First-principles data

| Crystal | System | Functional | Remark | Result |
|---|---|---|---|---|
| free pair of neutral beryllium and tungsten atoms | lowest-lying state found, measured from the free-atom dissociation limit | scalar-relativistic CCSD(T) | not checked against measurements; lacks spin-orbit coupling, which matters here | two-body interaction energy at 1.3 Å separation 10.14 eV; two-body interaction energy at 1.4 Å separation 6.669 eV; two-body interaction energy at 1.5 Å separation 4.345 eV; two-body interaction energy at 1.6 Å separation 2.786 eV; two-body interaction energy at 1.8 Å separation 0.673 eV; two-body interaction energy at 2 Å separation -0.662 eV |
| free pair of neutral aluminum and niobium atoms | lowest-lying state found, measured from the free-atom dissociation limit | scalar-relativistic ωB97M-V | not checked against measurements | two-body interaction energy at 1.8 Å separation 2.500 eV; two-body interaction energy at 2 Å separation 0.365 eV; two-body interaction energy at 2.2 Å separation -1.123 eV; two-body interaction energy at 2.4 Å separation -1.701 eV |
| free pair of neutral oxygen and niobium atoms | lowest-lying state found, measured from the free-atom dissociation limit | scalar-relativistic r2SCAN | not checked against measurements | two-body interaction energy at 0.45 Å separation 909.9 eV; two-body interaction energy at 0.5 Å separation 676.9 eV; two-body interaction energy at 0.6 Å separation 385.3 eV; two-body interaction energy at 0.7 Å separation 216.0 eV; two-body interaction energy at 0.8 Å separation 119.2 eV; two-body interaction energy at 0.9 Å separation 64.92 eV |
| an isolated pair of neutral O and Ir atoms | lowest electronic state found, relative to the separate atoms | scalar-relativistic MP2 | not checked against measurements | two-body interaction energy at 0.2 Å separation 9600.1 eV; two-body interaction energy at 0.25 Å separation 5913.6 eV; two-body interaction energy at 0.3 Å separation 3832.9 eV; two-body interaction energy at 0.35 Å separation 2554.3 eV; two-body interaction energy at 0.4 Å separation 1764.1 eV; two-body interaction energy at 0.45 Å separation 1257.3 eV |